{"compound": "orthorhombic AlInPAs", "space_group": "Pmn21", "method": "PBEsol", "lowest zone-centre optic mode frequency (negative when imaginary) [cm⁻¹]": 36.84}
{"compound": "SnSi3C2Ge2", "space_group": "Pmm2", "method": "PBEsol", "maximum distance from C to its first-shell neighbors [Å]": 2.031}